Calculated properties

tetragonal zirconium(IV) silicate (I4_1/amd), Ge interstitial migration, zircon-type, net charge 0 | r2SCAN meta-GGA | migration barrier (along [0 0 1]) 0.31 eV | upper bound on the migration barrier (in all three dimensions) 1.29 eV
rhombohedral Cs2LiAl3F12 (R-3m), H_i, in the growth that favours it most | r2SCAN with HSE06 band edges | formation energy with Fermi level in mid gap 1.23 eV
monoclinic zirconium(IV) oxide, Ti_Zr-Ca_Zr associate | HSE06 hybrid DFT | binding energy (positive if they attract) (Ca_Zr(-2) + Ti_Zr(0) → Ca_Zr–Ti_Zr(-2)) 0.35 eV | binding energy (positive if they attract) (Ca_Zr(-2) + Ti_Zr(-1) → Ca_Zr–Ti_Zr(-3)) -0.25 eV
α-aluminum(III) oxide, Va_O-C_Al associate | r2SCAN meta-GGA (remark: C_Al–v_O(-1) can rearrange into a lower defect; C_Al–v_O can rearrange into a lower defect) | metastable transition level above valence band (0/-1) 3.53 eV
orthorhombic Ba2Fe2N3(100) (Cmce), terminated by half a plane of Ba, with Fe2N3 beneath | r2SCAN meta-GGA | surface energy 0.49 J/m2
InGaN2 (I-42d), (101) surface, ending in half a plane of N over In, from the bulk band edges | HSE06 hybrid DFT | ionization energy 4.93 eV
zinc-blende GaAs (F-43m), As on Ga's site next to a vacancy of Ga | HSE06 hybrid DFT (remark: As_Ga–v_Ga can rearrange into a lower defect; v_Ga can rearrange into a lower defect) | binding energy (positive if they attract) (As_Ga(+2) + v_Ga(-2) → As_Ga–v_Ga(0)) 1.38 eV | binding energy (positive if they attract) (As_Ga(+1) + v_Ga(-2) → As_Ga–v_Ga(-1)) 1.59 eV | binding energy (positive if they attract) (As_Ga(+1) + v_Ga(-3) → As_Ga–v_Ga(-2)) 1.02 eV
beta-distrontium silicate(10-1) (P2_1/c), terminated by 2 O, with O beneath | r2SCAN meta-GGA | surface energy 0.92 J/m2
RbReO4 (I41/a), (001) surface, ending in 2 O over RbRe | r2SCAN meta-GGA | surface energy 0.18 J/m2
triclinic K3NS2O6·H2O(001) (P-1), H-terminated, with KO beneath, from the bulk band edges | r2SCAN meta-GGA | electron affinity 0.61 eV
orthorhombic MnFe2Ge2(100) (Pmma), terminated by half a plane of MnFe, with FeGe2 beneath | r2SCAN meta-GGA | tensile surface stress averaged over directions 0.7 N/m
rhombohedral MgAl2TiO6 (R3), H_i | r2SCAN with HSE06 band edges | transition level above valence band (+1/-1) 4.26 eV | transition level below conduction band (+1/-1) 0.98 eV